Simulation summary

MgZnCdHgSe4 (I-4) by hybrid DFT (HSE06) (remark: doubtful: it includes the strain energy of another functional's geometry) => mixing energy relative to Mg2CdHgSe4 and Zn2CdHgSe4 in the I-42m structure 0.430 meV atom⁻¹